DFT results

Within r2SCAN, the (110) surface of CoSbTe (P213) (no spin) is found to have a surface energy of 1.08 J/m2.